1. HfGe$_{2}$SiO$_{8}$ in P3, (0001) plane strained biaxially by -1.2%: CHGNet 0.3.0 (machine-learned potential) strain-induced change in total energy 0.613 meV atom⁻¹, half-trace of the in-plane stress tensor (compression negative) -0.476 GPa
2. Lu2Zn17 in R-3m, +0.8% biaxial strain in the (0001) plane: DFT-PBEsol average DOS within approximately ±0.4 eV of the Fermi level 0.229 states/eV per atom, strain-induced change in total energy 1.242 meV atom⁻¹, half-trace of the in-plane stress tensor (compression negative) 1.647 GPa